Computed values

Crystal	Space group	Theory	Result
Sr3Fe2TeO9	P-3m1, No. 164	r2SCAN+U	computed band gap Eg 3.04 eV
Cs2CuNbTe4	Pca2_1, No. 29	r2SCAN, from the elastic constants	vL (polycrystal) 2.14 km s⁻¹; transverse elastic wave velocity vt of the polycrystalline material 1.16 km s⁻¹; Debye characteristic temperature from elastic data 111 K